Computed values

Sc₃Zr₄Tc₁₆Al (space group P3m1) by DFT-PBEsol → volume 16.4 Å³ per atom
BNH (space group Cm) by r2SCAN+rVV10 → calculated density 1.62 g/cm3, atomization energy per atom 5.32 eV atom⁻¹
Ba₂Sc₂O₅ (space group Pbam) by DFT (r2SCAN) → calculated density 5.24 g/cm3, formation energy with respect to competing phases 18 meV/atom, atomization energy per atom 6.35 eV atom⁻¹
CrMnSi₄ (space group P6₂22) by DFT (r2SCAN) (remark: the magnetic order is undecided) → net magnetization 0.17 μ_B/atom
CPN₃ (space group I2₁2₁2₁) by hybrid DFT (HSE06) → volume 18.1 Å³ per atom
Y₂TaIr₂PtSb₃ (space group I-4m2), (116)-oriented surface by DFT (r2SCAN) → surface formation energy 1.49 J m-2
W₃B₂ (space group C2/m) by DFT (r2SCAN) → G-modulus 163 GPa, E 420 GPa
YTa₃N₆ (space group P2₁/m) by hybrid DFT (HSE06) → theoretical direct band gap 1.30 eV
monoclinic silver orthovanadate by r2SCAN+U → G-modulus 13 GPa, E 37 GPa
Mg₄ZnGe₄Te₉ (space group R3m) by r2SCANh → formation energy per atom -0.50 eV atom⁻¹
BaHo₂PdO₅ (space group P4/mbm), temperature: 300 by DFT (r2SCAN) → phonon thermal conductivity along the c axis at 300 K from r2SCAN Boltzmann transport calculations 3.82 W/(m K)
Mg₃MnO₄ (space group Pm-3m), temperature: 300, grain: 20 by Boltzmann equation in r2SCAN+U (remark: without scattering by spins) → Tr(κ_ph)/3 at 300 K from the phonon Boltzmann equation at the r2SCAN+U level 23.94 W/(m K), κ_lat along the lowest-conductivity axis (T = 300 K, BTE, r²SCAN+U) 23.94 W/(m K), ratio of κ_ph along the most conductive direction to that along the least conductive (300 K, Boltzmann equation, r²SCAN+U) 1.00, average lattice thermal conductivity at 300 K for a grain size of 20 nm (r2SCAN+U) 7.5 W/(m K)
AgCuRh₂O₄ (space group R-3m) by r2SCAN+U → G-modulus 42 GPa, E 116 GPa
BaCa₄Ge₂N₆ (space group C2/m) by DFT (r2SCAN) → calculated density 4.22 g/cm3, formation energy with respect to competing phases -6 meV/atom, atomization energy per atom 4.51 eV atom⁻¹
LaBiO₄ (space group C2/c), (010)-oriented surface by DFT (r2SCAN) → surface formation energy 0.83 J m-2
ordered SiAs₀.₅P₀.₅ (space group R3m), (11-20)-oriented surface by r2SCAN+rVV10 → surface formation energy 1.42 J m-2
Sr3BiN (space group P63/mmc), temperature: 600, bands: hse06, carriers: holes, doping: 19 by perturbation theory (r2SCAN) → ion-clamped dielectric constant passed to AMSET 9.1
magnesium silver antimonide (MgAgSb) (space group F-43m) by DFT (r2SCAN) → formation energy per atom -0.27 eV atom⁻¹
Mn₅Ge₃O₁₂ (space group I4₁/a) by r2SCAN+U → formation energy per atom -1.98 eV atom⁻¹
Ti₂V₂C₃ (space group Cmmm) by DFT (r2SCAN) → net magnetization 0.00 μ_B/atom
LaTe₂S (space group Cmcm) by r2SCAN+rVV10 → current spin polarisation (positive for majority spin) 0.00 %, root-mean-square Fermi speed ⟨v_F²⟩^(1/2) 16.86 10⁵ m/s, smallest unscreened plasma frequency for any polarisation direction 0.23 eV, ρλ 19.8 10⁻¹⁶ Ω m², best-axis resistivity scaling figure of merit ρ_0 × λ 13.1 10⁻¹⁶ Ω m², intraband plasma frequency maximised over crystal directions 7.95 eV
Cu₂ZnSiTe₂S₂ (space group C2) by r2SCANh → theoretical direct band gap 1.77 eV, theoretical band-gap energy (incl. SOC) 1.68 eV, calculated density 5.12 g/cm3, formation energy with respect to competing phases 45 meV/atom
Li₃BaYMg₂Sb₄ (space group P3m1), temperature: 300 by derived from AMSET without the carriers' screening of phonons (r2SCAN's bands fitted to HSE06's, with spin-orbit coupling), and from the phonons' Boltzmann equation (r2SCAN) → maximum n-type thermoelectric figure of merit at 600 K (κ_L scaled from 300 K) 0.67
ZnSc4Ge3O4 (space group P-4m2) by DFT-PBEsol → net magnetization 0.00 μ_B/atom
potassium bismuth disulfide (KBiS₂) (space group R-3m) by r2SCAN+rVV10 → formation energy per atom -0.95 eV atom⁻¹
ScHfTiB6 (space group P-6m2), spin-orbit: if heavy by Ziman's formula (on r2SCAN's electron-phonon coupling, with PBEsol's spin-orbit correction) → temperature coefficient of the phonon-limited resistivity at 300 K (r2SCAN, with any spin-orbit correction) 0.527 % per K
ordered Cd₀.₅Zn₀.₅Sb₂O₄ (space group P2) by r2SCAN+rVV10 → calculated density 6.01 g/cm3, atomization energy per atom 4.09 eV atom⁻¹
Ga₁₁O₁₅N (space group P1) by hybrid DFT (HSE06) → theoretical band gap 3.49 eV
Zn₃FeSe₄ (space group Pmm2) by DFT (r2SCAN) → formation energy per atom -0.70 eV atom⁻¹
V5WSi2 (space group P-4m2) by DFT (r2SCAN) → formation energy per atom -0.48 eV atom⁻¹
Cs₃InV₂O₈ (space group P-3m1) by DFT (r2SCAN) → volume 18.3 Å³ per atom
W₂Si₃O₁₂ (space group R-3c) by r2SCAN0 → net magnetization 0.00 μ_B/atom